Compound & Symmetry & Method & r2SCAN gap without SOC [eV] \\
\hline
O$_6$Sc$_2$W & P4$_2$/mnm & r2SCAN meta-GGA & 2.91 \\